First-principles data

r²SCAN+rVV10 predicts that H₂Ca₂O₃ (space group P-3m1, trigonal) (uniaxial ε_[11-20] = +1.6%, ε⊥ = 0) has a conduction-band effective mass of 0.52 m0.
CAM-B3LYP predicts that Pb₃F₄Br₂ (space group P-3m1, trigonal) has a computed minimum direct band gap of 7.252 eV.
PET-OMAD-S (machine-learned potential) gives Ga₅AlN₄P₂ (space group R3, rhombohedral) (remark: without LO-TO splitting) a top zone-centre optical mode of 621 cm-1.
HSE06@PBE gives SnSi4C5 (space group Cm) a computed Eg of 1.9 eV.